ZrTa2N in No. 129
functional: vdW-DF2
average DOS within approximately ±0.2 eV of the Fermi level: 0.694 states/eV per atom

IrAgCu2 in No. 25
functional: PET-OMAD-S (machine-learned potential)
V/N: 13.5 Å^3/atom

Pt3B in P6322
functional: vdW-DF-cx
formation energy: -0.15 eV per atom

Be4Se3O in P-43m, on the lattice of Be4S3O
functional: AM05
lowest optical-branch frequency at the BZ center (negative for an imaginary mode): 137.2 cm-1
mean electronic dielectric constant ε∞: 6.563
long-wavelength index of refraction (isotropic average): 2.562
birefringence n∥ − n⊥ relative to the optic axis: 0.000

BaMg5P4 in P-3m1, +2.25% uniaxial strain along [1-100]
functional: r²SCAN
V/N: 22.4 Å^3/atom

Sc3Rh3FeCo2Cd3 in No. 44
functional: PBEsol+DMFT
max. long-lived d moment (PM state): 2.308 μB
largest instantaneous d-shell magnetic moment: 2.534 μB

MgAu2SnSSe3 in No. 8
functional: r²SCAN
calculated direct gap Eg,dir: 0.332 eV

Y2O2Te in I4/mmm, +0.8% uniaxial strain along [100]
functional: r²SCAN
strain energy per atom: 0.636 meV per atom
uniaxial stress (tension positive): 1.419 GPa

V2C in No. 166, on the lattice of Mo2C
functional: GGA-PBEsol
in-plane ρ0 × λ (⊥ c): 16.96 10⁻¹⁶ Ω m²
ρλ along the c-axis: 11.23 10⁻¹⁶ Ω m²

CaPdAg in No. 74
functional: optPBE-vdW
average DOS within approximately ±0.2 eV of the Fermi level: 0.335 states/eV per atom

GaAl6BN8 in F-43m, at 4.5 GPa
functional: HSE
calculated band gap: 4.51 eV

BaSrZnMoO6 in No. 216
functional: DD-PBE0
calculated direct gap Eg,dir: 4.068 eV